Q: What does SevenNet-0 (machine-learned potential) give for Ni8TiGeSi6 [R3, no. 146]?
A: The volume is 11.8 Å³/atom.

Task: estimate the DFT (LDA) result for K2RbBi [Fm-3m, no. 225].
Answer: volume 37.2 Å³/atom

Q: What does PET-OMAD-S (machine-learned potential) give for LaCo2GeSi [I4mm]?
A: The volume is 16.0 Å³/atom.

Q: What does PET-MAD-S 1.6 (machine-learned potential) give for Y4P2Se2S [P-42m, no. 111]?
A: The volume is 31.1 Å³/atom.

Task: estimate the DFT-PBE result for Li2ZnSi3 [P3m1, no. 156].
Answer: volume 15.7 Å³/atom

Q: What does DFT-r2SCAN give for chalcopyrite cadmium germanium arsenide [I-42d, no. 122]?
A: The volume is 25.2 Å³/atom.

Q: What does MACE-MPA-0+D3(BJ) (machine-learned potential) give for ordered Sr0.5Ca0.5TiO3 [I-42m, no. 121]?
A: The volume is 11.6 Å³/atom.

Task: estimate the DFT-PBE result for ordered Ba0.5Ca0.5F2 [R-3m, no. 166].
Answer: volume 16.9 Å³/atom